Calculated properties

At the r2SCAN with semicore states level, a Zn atom (bonded to 4 O at 1.98 to 2.12 Å) in a-GaZnO (Ga:Zn = 1:5) (melt-quench model no. 3, without defects) (remark: such values missed their lab check; a learned potential made the glass) shows a ⁶⁷Zn NMR quadrupolar coupling parameter C_Q of -23.2 MHz.

According to r2SCAN with semicore states, a Zn atom (bonded to 4 O at 1.94 to 2.12 Å) in a-GaZnO (Ga:Zn = 1:2) (melt-quench model no. 3, without defects) (remark: such values missed their lab check; a learned potential made the glass) has a ⁶⁷Zn NMR quadrupolar coupling parameter C_Q of 13.7 MHz.

According to HSE06 on r2SCAN geometries, a Zn atom (bonded to 4 O; 2.35 Å from the defect) at an O vacancy holding two H (charge +2; as one H on metal and a hydroxyl; the missing O was bonded to 4 Zn; nearest metals Zn at 1.9 Å, Zn at 2.0 Å, Zn at 2.2 Å, Zn at 2.4 Å and Zn at 2.7 Å) in amorphous In-Zn oxide (In:Zn = 1:5) (remark: such values missed their lab check; a learned potential made the glass; the sign means little, as η is near 1) has a ⁶⁷Zn NMR quadrupolar coupling parameter C_Q of 29.2 MHz.

According to LAK on r2SCAN geometries, a Zn atom (bonded to 4 O; 1.91 Å from the defect) at an O vacancy (charge +2; the missing O was bonded to 1 Ga and 2 Zn; nearest metals Zn at 1.9 Å, Ga at 2.4 Å, Zn at 2.4 Å, Ga at 2.7 Å and Zn at 2.8 Å) in a-GaZnO (Ga:Zn = 1:1) (remark: such values missed their lab check; a learned potential made the glass; the sign means little, as η is near 1) has a ⁶⁷Zn NMR quadrupolar coupling parameter C_Q of 15.9 MHz.

According to r2SCAN, a Zn atom (bonded to 4 O; 3.44 Å from the defect) at interstitial H (charge -1; as H on metal; nearest metals Zn at 1.6 Å, Zn at 1.8 Å, Zn at 2.5 Å, In at 2.9 Å and Zn at 3.3 Å) in a-InZnO (In:Zn = 1:2) (remark: such values missed their lab check; a learned potential made the glass; usually not the lowest form at this charge) has a ⁶⁷Zn NMR quadrupolar coupling parameter C_Q of 20.2 MHz and an EFG tensor asymmetry of 0.48.

At the r2SCAN level, a Zn atom (bonded to 5 O; 2.99 Å from the defect) at an O vacancy with one H 3.6 Å away (charge -1; as H on metal; the missing O was bonded to 3 In and 1 Ga; the metals nearest to the vacant site are Zn at 1.5 Å, Ga at 1.6 Å, In at 2.5 Å, Zn at 2.8 Å and Zn at 3.5 Å) in In-Ga-Zn oxide (amorphous, 3:1:2 metal atomic ratio) (remark: such values missed their lab check; a learned potential made the glass; it may ionize in a larger cell; metals trap two of the electrons, and in HSE06 such forms are almost never as stable as charge +1) shows a ⁶⁷Zn NMR quadrupolar coupling parameter C_Q of -17.5 MHz and an EFG tensor asymmetry of 0.58.

According to HSE06 on r2SCAN geometries, a Zn atom (bonded to 5 O; to 4 O without the defect; 2.61 Å from the defect) at interstitial H (charge +1; as a hydroxyl; nearest metals Ga at 2.2 Å, Zn at 2.4 Å, Zn at 2.6 Å, Ga at 2.9 Å and In at 2.9 Å) in amorphous In-Ga-Zn oxide (In:Ga:Zn = 2:1:3) (remark: such values missed their lab check; a learned potential made the glass) has a ⁶⁷Zn NMR quadrupolar coupling parameter C_Q of -19.2 MHz.

According to r2SCAN, a Zn atom (bonded to 3 O and 1 H; to 3 O without the defect; 1.66 Å from the defect) at interstitial H (charge -1; as H on metal; nearest metals Zn at 1.6 Å, Zn at 1.7 Å, Zn at 2.0 Å, Zn at 2.6 Å and Zn at 3.4 Å) in a-InZnO (In:Zn = 1:3) (remark: such values missed their lab check; a learned potential made the glass; usually not the lowest form at this charge) has a ⁶⁷Zn NMR quadrupolar coupling parameter C_Q of 13.4 MHz and an EFG tensor asymmetry of 0.87.

According to r2SCAN, a Zn atom (bonded to 4 O; 3.22 Å from the defect) at interstitial H (charge +1; as a hydroxyl; nearest metals Zn at 2.4 Å, Zn at 2.4 Å, Zn at 2.5 Å, In at 2.8 Å and Ga at 2.8 Å) in In-Ga-Zn oxide (amorphous, 1:3:6 metal atomic ratio) (remark: such values missed their lab check; a learned potential made the glass; includes a lasting rearrangement of the glass) has a ⁶⁷Zn NMR quadrupolar coupling parameter C_Q of -22.2 MHz and an EFG tensor asymmetry of 0.57.

At the LAK on r2SCAN geometries level, a Zn atom (bonded to 4 O at 1.93 to 2.05 Å) in a-GaZnO (Ga:Zn = 2:1) (melt-quench model no. 4, without defects) (remark: such values missed their lab check; a learned potential made the glass) shows a ⁶⁷Zn NMR quadrupolar coupling parameter C_Q of 17.5 MHz.

At the r2SCAN level, a Zn atom (bonded to 4 O; 3.04 Å from the defect) at interstitial H (charge +1; as a hydroxyl; nearest metals Ga at 2.4 Å, Ga at 2.5 Å, Ga at 2.5 Å, Zn at 3.0 Å and Ga at 3.1 Å) in a-GaZnO (Ga:Zn = 5:1) (remark: such values missed their lab check; a learned potential made the glass) shows a ⁶⁷Zn NMR quadrupolar coupling parameter C_Q of 16.1 MHz and an EFG tensor asymmetry of 0.37.